According to r²SCAN, Be on Ga's site next to a vacancy of O in beta-Ga2O3 (space group C2/m) (charge +1, on the O site with 3 Ga at 1.84 to 1.94 Å and the Ga site with 4 O at 1.84 to 1.87 Å, atom: Ga with 5 O at 1.89 to 2.02 Å, 2.2 Å from the defect) has a net Bader charge on Ga in the ground state of 1.94 e and a Δq_Bader(Ga) relative to the pristine bulk of -0.06 e.